DFT results

Compound & Symmetry & Case & Functional & Remark & Result \\
\hline
monoclinic Mg$_3$Zn$_8$Ga & Cm & neutral vacancy on the Mg sublattice (next to 4 Mg and 12 Zn), 36-atom cell & PBEsol & - & electronic density of states near the Fermi level (within about 0.4 eV) 0.294 states/eV per atom \\
LaThPt4Si4 & Cmmm & - & r2SCAN+SOC & - & electronic density of states near the Fermi level (within about 0.4 eV) 0.521 states/eV per atom \\
Ag3Cu2 & R-3m & - & PBEsol & - & electronic density of states near the Fermi level (within about 0.4 eV) 0.288 states/eV per atom \\
γ-Nb4N3 & I4/mmm & Re substituting for Nb (5-fold site), 1 in 20 & r2SCAN+SOC & - & electronic density of states near the Fermi level (within about 0.4 eV) 0.358 states/eV per atom \\
tetragonal HfZrGe$_2$As$_2$ & P4mm & neutral vacancy on the As sublattice (5-fold site), 24-atom cell & LDA & - & electronic density of states near the Fermi level (within about 0.4 eV) 0.401 states/eV per atom \\
hexagonal AuCu$_6$Sn$_5$ & P$\bar{6}$m2 & neutral native Cu interstitial, 36-atom cell & optB88-vdW & - & electronic density of states near the Fermi level (within about 0.4 eV) 0.358 states/eV per atom \\
Ag8Al7Sn & Cm & far pair & r2SCAN+D3(BJ) & - & electronic density of states near the Fermi level (within about 0.4 eV) 0.267 states/eV per atom \\
cubic VCo$_3$ & Pm$\bar{3}$m & vanadium-site Hf, 25% Hf & PBEsol & - & electronic density of states near the Fermi level (within about 0.4 eV) 1.121 states/eV per atom \\
monoclinic Hf$_3$Zr$_3$B$_3$N$_2$ & Cm & - & MS-B86bl & - & electronic density of states near the Fermi level (within about 0.4 eV) 0.387 states/eV per atom \\
tetragonal Sr$_2$Ir$_4$ZnSn$_3$ & P$\bar{4}$m2 & neutral vacancy on the Sn sublattice (4-fold site), 30-atom cell & r2SCAN+SOC & - & electronic density of states near the Fermi level (within about 0.4 eV) 0.509 states/eV per atom \\
TaV2Fe3 & P4/mmm & neutral Fe vacancy (4-fold site), 24-atom cell & r2SCAN & doubtful & electronic density of states near the Fermi level (within about 0.4 eV) 0.870 states/eV per atom; spin polarization around the Fermi energy 17.05 %; total spin magnetic moment of the cell 8.14 Bohr magnetons; maximum spin magnetic moment on a single atom 2.062 Bohr magnetons \\
Y2ZnAl & Amm2 & Sn substituting for Zn, 1 in 6 & HSE06 & - & electronic density of states near the Fermi level (within about 0.4 eV) 0.692 states/eV per atom \\
tetragonal Mg$_2$ScCu & P4mm & Mg-site Zn (4-fold site), 25% Zn & PBEsol & - & electronic density of states near the Fermi level (within about 0.4 eV) 0.645 states/eV per atom \\
monoclinic CoAlSi & P2$_1$/m & neutral Si-on-Co antisite, 36-atom cell & HSE06 & - & electronic density of states near the Fermi level (within about 0.4 eV) 0.300 states/eV per atom \\
4Hb-TaSe$_2$ & P6$_3$/mmc & Se-site N (site 1 of 2), 1 in 24 & r2SCAN+rVV10 & - & electronic density of states near the Fermi level (within about 0.4 eV) 0.535 states/eV per atom \\
HfTiSe3Te & P21/m & neutral Cu interstitial, 24-atom cell & LDA & - & electronic density of states near the Fermi level (within about 0.4 eV) 0.472 states/eV per atom \\
CdI2-type TiTe$_2$ & - & Ti-site Cr, 1 in 9 & vdW-DF-cx & - & electronic density of states near the Fermi level (within about 0.4 eV) 0.488 states/eV per atom; spin polarization around the Fermi energy 4.14 %; total spin magnetic moment of the cell 2.765 Bohr magnetons; maximum spin magnetic moment on a single atom 2.740 Bohr magnetons \\
tetragonal Pd$_5$SnSi & P4/mmm & neutral vacancy on the Si sublattice, 28-atom cell & r2SCAN & - & electronic density of states near the Fermi level (within about 0.4 eV) 0.368 states/eV per atom \\
hexagonal MnCo$_6$P$_4$ & P$\bar{6}$m2 & Co-site Ni (11-fold site), 16.7% Ni & PBEsol & - & electronic density of states near the Fermi level (within about 0.4 eV) 0.570 states/eV per atom; spin polarization around the Fermi energy -28.73 %; total spin magnetic moment of the cell 3.694 Bohr magnetons; maximum spin magnetic moment on a single atom 3.459 Bohr magnetons \\
Cu8Al3 & C2/m & Pb substituting for Al (next to 1 Al and 11 Cu), 16.7% Pb & vdW-DF3-opt1 & - & electronic density of states near the Fermi level (within about 0.4 eV) 0.273 states/eV per atom \\
alpha′-Ag$_3$In & - & Ag-site Ru, 1 in 24 & HSE06 & - & electronic density of states near the Fermi level (within about 0.4 eV) 0.310 states/eV per atom \\
orthorhombic Pd$_2$Sn & Pnma & Sn-site Ti, 1 in 8 & r2SCAN & - & electronic density of states near the Fermi level (within about 0.4 eV) 0.394 states/eV per atom \\
Ca2Ir2GeSi & P4mm & neutral H interstitial, 24-atom cell & r2SCAN+SOC & - & electronic density of states near the Fermi level (within about 0.4 eV) 0.409 states/eV per atom \\
TiMn2Al & P4/mmm & - & PBEsol & - & electronic density of states near the Fermi level (within about 0.4 eV) 0.711 states/eV per atom; spin polarization around the Fermi energy -53.35 %; maximum spin magnetic moment on a single atom 1.705 Bohr magnetons \\
Mg14NbBi & P-6m2 & neutral Mg vacancy (next to 12 Mg), 48-atom cell & vdW-DF2 & - & electronic density of states near the Fermi level (within about 0.4 eV) 0.488 states/eV per atom \\
tetragonal HfSb$_2$ & I4/mcm & - & HSE12s & - & electronic density of states near the Fermi level (within about 0.4 eV) 0.237 states/eV per atom \\
rhombohedral Fe$_3$Ir & R$\bar{3}$m & - & OFR2 & - & electronic density of states near the Fermi level (within about 0.4 eV) 0.701 states/eV per atom; spin polarization around the Fermi energy -9.35 %; maximum spin magnetic moment on a single atom 2.785 Bohr magnetons \\
tetragonal MgTiNi & P4/nmm & neutral Ni-on-Ti antisite, 24-atom cell & r2SCAN & - & electronic density of states near the Fermi level (within about 0.4 eV) 0.773 states/eV per atom \\
tetragonal BaNi$_2$P$_4$ & - & - & LDA & doubtful & electronic density of states near the Fermi level (within about 0.4 eV) 0.359 states/eV per atom \\
LaIr2Zn2B & P4/mmm & neutral Zn-on-B antisite, 24-atom cell & r2SCAN & - & electronic density of states near the Fermi level (within about 0.4 eV) 0.312 states/eV per atom \\
Ta2WMoP4 & P-6m2 & neutral P vacancy (next to 3 Mo and 3 Ta), 32-atom cell & HSE06 & - & electronic density of states near the Fermi level (within about 0.4 eV) 0.388 states/eV per atom \\
cubic V$_2$Pd & Fd$\bar{3}$m & neutral vacancy on the vanadium sublattice, 24-atom cell & r2SCAN & doubtful: the average over energy may be far from the value at the Fermi level itself, and can even change the other way & electronic density of states near the Fermi level (within about 0.4 eV) 0.945 states/eV per atom \\